Computed values

GGA-PBEsol predicts that Fe4Ir2GaGe [P-4m2] has a density of states within about 0.4 eV of the Fermi level of 0.627 states/eV per atom, a spin polarisation near the Fermi level of -16.55 % and a largest spin moment on one atom of 2.816 μB.
DFT-LDA gives Al substituting for Si (site 1 of 2) in PtPdSi2 [P21/m] (under -2% of biaxial strain in the (100) plane (on the ordered crystal's own axes), 25% Al) a density of states within about 0.4 eV of the Fermi level of 0.219 states/eV per atom.
GGA-PBEsol predicts that IrNi5 [Amm2] has a density of states within about 0.4 eV of the Fermi level of 1.631 states/eV per atom, a spin polarisation near the Fermi level of -43.82 % and a largest spin moment on one atom of 0.750 μB.
r2SCAN-L predicts that Mo_Hf^0 in ScHfMo4 [F-43m] (24-site supercell) has a density of states within about 0.4 eV of the Fermi level of 0.717 states/eV per atom.
HSE gives Mo3B2 [P4/mbm] a density of states within about 0.4 eV of the Fermi level of 0.404 states/eV per atom.
BLYP predicts that Au_Al in Co2AlSi2 [P-3m1] (site fraction 1/6) has a density of states within about 0.4 eV of the Fermi level of 0.395 states/eV per atom.
BLYP gives RhPt4 [R-3m] a density of states within about 0.4 eV of the Fermi level of 1.565 states/eV per atom.
GGA-PBEsol gives C_i^0 in Ir5Co4 [I4/mmm] (27-site supercell) (remark: not the ground state) a density of states within about 0.4 eV of the Fermi level of 1.325 states/eV per atom, a spin polarisation near the Fermi level of 3.44 %, a net spin moment of the cell of 11.77 μB and a largest spin moment on one atom of 1.231 μB.